First-principles data

formula	system	theory	remark	result
gaseous 1,3-diisopropyltriazene (Htriaz)	C atom (bonded to 3 H and C; C-C 1.53 Å; one of 2 alike), isolated molecule	r2SCAN on r2SCAN+rVV10 geometries	-	net Bader charge of the carbon atom in the ground state 0.00 e; Q_Bader of C (final state, incl. core-hole charge) -1.11 e; spread of the C 1s initial-state shifts across like atoms (highest minus lowest) 0.13 eV
gas-phase dissociation MoCpMe → MoMe + Cp	-	B2GP-PLYP-D3(BJ)//ωB97X-D3(BJ)	not checked against measurements	dissociation energy at 0 K 3.54 eV
gas-phase conversion of SiH₃N(CH₃)₂ to SiH₃I via protonolysis by HI with release of HN(CH₃)₂	-	r2SCAN-D4//ωB97X-D3(BJ)	-	enthalpy of reaction at 298 K -30.3 kJ/mol
F/Si(100)-(2×1) with F-Si-Si-F dimers	etch step F2(g) → F (on a further Si and a further Si) + F (on the site's own Si), with the surface's Si-Si parted (the first reaction of F2 near the Si-Si back bond of (*Ge)(*Si)SiF2; once the site has reacted with 1 F2; Ge in place of one of the site's Si neighbours), 1.18 nm² cell	r2SCAN+rVV10	its k-points omit Γ, so the gap may be too wide	position of the slab's highest filled level prior to reaction, with the vacuum level set to zero -6.73 eV; vacuum-aligned LUMO level of the starting slab -5.28 eV